Q: What does r2SCAN with HSE06 band edges give for O vacancy in Ge(SeO3)2 (Pa-3)?
A: The zero-phonon energy for electron capture at a centre of charge +1 is 2.59 eV, the lattice relaxation energy for electron capture by the +1 charge state is 1.08 eV, the average phonon energy ⟨ħω⟩ for electron trapping at a defect of charge +1 is 60 meV, the classical NMP barrier (e⁻ capture, initial charge state +1) is 0.53 eV, the PL band maximum ħω_max for radiative capture of a CBM electron in charge state +1 is 1.51 eV and the photoluminescence linewidth at room temperature for recombination of a conduction-band electron with the defect in charge state +1 is 0.66 eV.

Q: What does r2SCAN+rVV10 with HSE06 band edges give for interstitial Te in InAlTe3 (Cc)?
A: The no-phonon line energy for hole trapping by the defect in charge state -2 is 1.25 eV, the reorganisation energy λ for hole capture by a centre of charge -2 is 0.77 eV, the free-to-bound emission peak (radiative hole capture, initial q = -2) is 0.49 eV and the emission bandwidth at room temperature for hole capture by a center of charge -2 is 0.47 eV.